DFT results

the gas-phase DEA reaction RuHCl + e⁻ → RuH + Cl⁻ was studied in B2GP-PLYP-D3(BJ)//ωB97X-D3(BJ) (remark: not checked against measurements; a ground state's spin is unsure), where its thermodynamic threshold energy at 0 K equals -0.07 eV.
Within r2SCAN-D4//ωB97X-D3(BJ), the gas-phase ion-pair formation e⁻ + Si(iPr)Cl3 → SiCl3⁻ + iPr⁺ + e⁻ (remark: not checked against measurements) is found to have a thermodynamic threshold energy at 0 K of 8.07 eV.
Within r2SCAN-D4//ωB97X-D3(BJ), the gas-phase DEA reaction SbCl₂Br + e⁻ → SbClBr + Cl⁻ (remark: not checked against measurements) is found to have a thermodynamic threshold energy at 0 K of -0.23 eV.
Within PBE0-D3(BJ)//ωB97X-D3(BJ), the gas-phase dissociative electron attachment e⁻ + CrMe → Cr⁻ + CH3 (remark: not checked against measurements) is found to have a thermodynamic threshold energy at 0 K of 1.55 eV.
the gas-phase DEA reaction GeHI + e⁻ → GeH⁻ + I was studied in ωB97M-V//ωB97X-D3(BJ) (remark: not checked against measurements), where its thermodynamic threshold energy at 0 K equals 1.64 eV.
Within PBE0-D3(BJ)//ωB97X-D3(BJ), the gas-phase dissociative ionization e⁻ + GeMe(OH)2 → Ge(OH)2⁺ + CH3 + 2 e⁻ (remark: not checked against measurements) is found to have a thermodynamic threshold energy at 0 K of 10.64 eV.
Within r2SCAN-D4//ωB97X-D3(BJ), the gas-phase dissociative electron attachment e⁻ + MoCl3(OMe) → MoCl3 + OCH3⁻ (remark: not checked against measurements) is found to have a thermodynamic threshold energy at 0 K of 1.93 eV.
Within r2SCAN-D4//ωB97X-D3(BJ), the gas-phase dissociative electron attachment e⁻ + MoO2Cl(NMe2) → MoOCl(NMe2) + O⁻ (remark: not checked against measurements; a ground state's spin is unsure) is found to have a thermodynamic threshold energy at 0 K of 5.35 eV.